- InGaZnO₄ with an amorphous structure, O atom (bonded to 1 In, 2 Ga and 1 Zn; 3.85 Å from the defect) at an O vacancy holding one H (charge +1; as H on metal; the missing O was bonded to 1 In, 1 Ga and 2 Zn; nearest metals Zn at 2.1 Å, Ga at 2.1 Å, In at 2.1 Å, Zn at 2.3 Å and Zn at 3.3 Å): LAK on r2SCAN geometries (remark: such values missed their lab check; a learned potential made the glass) quadrupole coupling C_Q of ¹⁷O -1.70 MHz